Calculated properties

Q: What does HSE06 hybrid DFT give for the (010) surface of Al2AsSb (space group R-3m) (9.5 Å film)?
A: The work function Φ is 4.28 eV.

Q: What does DFT (PBEsol) give for a film, in (112̄0) orientation, of Al1 Co1 Cu2 (slab thickness of about 8 Å)?
A: The work function Φ is 4.30 eV.